DFT results

formula	symmetry	theory	remark	ΔHf [eV atom⁻¹]
LaYRhCu	Amm2	PET-OMat-S (machine-learned potential)	-	-0.51
intermetallic Hf3Ag	P4/mmm, no. 123	r²SCAN	-	-0.03
intermetallic NiAu4Cu2	I4/mmm, no. 139	vdW-DF-cx	doubtful: it includes the strain energy of another functional's geometry	0.04
Cd3SnSe4	I-42m	PET-OMAD-S (machine-learned potential)	-	-0.43